{"formula": "rutile-type ZrO2", "sg": "P42/mnm", "case": "F substituting for O, under +1% of biaxial strain in the (001) plane, 25% F", "xc": "PBEsol", "remark": "doubtful", "unit cell dimension c [angstrom]": 3.267}
{"formula": "CaPdF6", "sg": "R-3", "case": "La substituting for Ca, 1 in 4", "xc": "PBEsol", "unit cell dimension c [angstrom]": 14.79, "average distance from the impurity site to the 6 nearest atoms [angstrom]": 2.318}
{"formula": "lead tin selenide PbSn4Se5", "sg": "No. 139", "case": "substitutional Cu impurity at the Sn site (site 2 of 2), Cu doping level: 25%", "xc": "PBE", "unit cell dimension c [angstrom]": 28.90, "average distance from the impurity site to the 6 nearest atoms [angstrom]": 2.942, "relative change in volume per atom [%]": -3.058}
{"formula": "titanium fluoride TiF4", "sg": "No. 139", "xc": "PBE+D3(BJ)", "remark": "doubtful", "unit cell dimension c [angstrom]": 8.283}
{"formula": "In3P2Sb", "sg": "No. 156", "case": "substitutional Te impurity at the Sb site, +2% (0001) biaxial strain ({111} of the parent cubic lattice), 1 out of 4 replaced", "xc": "PBEsol", "remark": "doubtful", "unit cell dimension c [angstrom]": 10.54}